[r2SCAN] Pd₈GeSb₂ in Immm, #71: unsigned quadrupole coupling constant (QCC) of Sb = 64.5 MHz, frequency of the uppermost Sb NQR line = 17.6 MHz